First-principles data

learned potential, on a structure that it relaxed and DFT didn't gives the (310) surface of Ca2Ni3O8 (space group C2/m) (slab: large) an OH adsorption energy E_ads by machine-learned force field (MLFF-optimised geometry, not re-optimised with DFT) of 0.36 eV.

learned potential, on a structure that it relaxed and DFT didn't gives a (100) slab of PbPtTe (space group P2_13) (slab: large) an OH adsorption energy E_ads by machine-learned force field (MLFF-optimised geometry, not re-optimised with DFT) of 0.70 eV, an OOH adsorption energy E_ads by machine-learned force field (MLFF-optimised geometry, not re-optimised with DFT) of 4.25 eV and a ΔΔE_ads(OH − OOH) (relaxed and evaluated with the same ML potential, not DFT-relaxed) of -3.55 eV.